Simulation summary

Within DFT-r2SCAN, TiSr2GeN4 (space group No. 99) is found to have an energy of formation of -1.0 eV per atom.